{"compound": "In6TeS2Se3", "system": "2D slab", "method": "PBE", "remark": "doubtful", "electron affinity [eV]": 4.39}
{"compound": "SnGeS2Se2", "system": "2D slab", "method": "PBE+D3(BJ)", "remark": "doubtful", "electron affinity [eV]": 5.37}
{"compound": "GeSb2Se4", "system": "2D slab", "method": "r2SCAN", "remark": "doubtful", "electron affinity [eV]": 4.66}
{"compound": "HfSnSeS3", "system": "2D slab, +1.6% uniaxial strain in its plane, at right angles to a shortest lattice vector, other dimensions held", "method": "revPBE", "electron affinity [eV]": 6.09}